First-principles data

| Formula | Space group | System | Functional | Remark | Result |
|---|---|---|---|---|---|
| alpha-Al2O3 | R-3c | Si on Al's site next to Zn on Al's site, in its lowest form at each charge | DD-r2SCAN | the supercell may bias an open shell's anisotropy; not checked against measurements | dΔE_f/dε for (001) in-plane biaxial strain (positive in tension), q = +1, εF = 0 at the VBM 50 meV/%; rate of change of the formation energy with uniaxial-stress tensile strain along [100], q = +1, Fermi energy at the valence band edge, lowest value over orientations -11 meV/%; maximum strain derivative of the defect formation energy over orientations, uniaxial tension along [100], charge state +1, Fermi level at the VBM 43 meV/% |
| monoclinic HfO2 | - | In_Hf-H_i associate, ground-state configuration in each charge state | DFT-HSE06 | the supercell may bias an open shell's anisotropy; not checked against measurements | dΔE_f/dε for (001) in-plane biaxial strain (positive in tension), q = +1, εF = 0 at the VBM -84 meV/%; ∂E_form/∂ε for [100] uniaxial loading with free lateral relaxation, tensile strain positive, charge +1, Fermi energy at the VBM -18 meV/% |